{"compound": "AuKSeS", "space_group": "I4/m", "method": "PBEsol+D3", "remark": "doubtful: it includes the strain energy of another functional's geometry", "alloy formation enthalpy from the P4/mbm parent compounds KAuSe₂ and KAuS₂ [meV atom⁻¹]": 3.122}